* tetragonal Lu2CuO4 in I4/mmm: N12 (remark: doubtful: it includes the strain energy of another functional's geometry) formation energy -2.59 eV/atom
* Ba2Ag2O2Se in Immm: OFR2 (remark: doubtful) hole mass (harmonic mean over directions) 0.449 m_e
* tetragonal Ti10Zn8InGa in I4/mmm: r2SCAN+SOC formation energy -0.25 eV/atom
* B-type Sc2O3 in C2/m, at 3 GPa: hybrid DFT (HSE06) lattice constant a 13.14 Å, lattice constant b 3.175 Å, lattice constant c 7.948 Å, density 4.215 g/cm³, mean distance to the nearest neighbour 2.060 Å, shortest distance from Sc to its first shell of neighbours 2.024 Å; vs measured: Sc2O3 (monoclinic, C2/m) at ambient pressure: density 4.163 g/cm³
* cubic SrCrF6 in Fm-3m: SCAN net magnetic moment 0.25 μB/atom
* monoclinic HfSnPt2Se8 in P2/m: r2SCAN+rVV10 volume 23.8 Å³/atom
* trigonal Ag8CuBi3 in P3m1: DFT (PBEsol) (remark: doubtful) density of states within about 0.4 eV of the Fermi level 0.359 states/eV per atom
* WB4 in Immm: DFT (r2SCAN) density of states within about 0.2 eV of the Fermi level 0.077 states/eV per atom